DFT results

Task: estimate the PBEsol result for Pb2CrSbO6 (space group C2/m).
Answer: avg. NN distance at the Pb site (12 neighbors) 2.805 Å